First-principles data

3-layer stack of α-In2Se3-type Ga2Se3 (fourfold side up) in AcBbA BaCcB CbAaC stacking, stacking sequence read from the bottom up, capital letters denote anions by r²SCAN+rVV10 (remark: not checked against measurements) => magnitude of the electrostatic potential difference between the vacua on either side of a lone α-In2Se3-type Ga2Se3 layer on this lattice 1.285 V